Computed values

PET-OMAD-S (machine-learned potential) predicts that Al₃Ta₃N₈ (space group R-3m, #166) has a V/N of 10.8 A^3/atom.

r2SCAN meta-GGA gives KCaWNbO₆ (space group F-43m, #216) (at 7.5 GPa) a unit cell dimension a of 7.847 Å, a crystallographic density Dx of 6.211 g/cm³, an average nearest-neighbor distance of 2.112 Å, a minimum first-shell coordination distance d_min of W of 1.941 Å, a maximum first-shell bond length around tungsten of 1.941 Å and a volume strain εV of -3.326 %.